DFT results

Q: What does r²SCAN give for K2AgIrCl6 in R-3?
A: The r2SCAN gap without the coupling is 1.50 eV.

Task: estimate the r²SCAN result for Sc2AuSi3 in Fmmm.
Answer: wavelength (dip in reflectance) 400 nm and reflectance (dip in reflectance) 46 %

Q: What does HSE06 give for ZrPdAu4 in C2/m?
A: The calculated band gap is 0.00 eV.

Q: What does r²SCAN + SOC give for K2Ca3F8 in C2/m?
A: The r2SCAN gap with the coupling is 7.20 eV.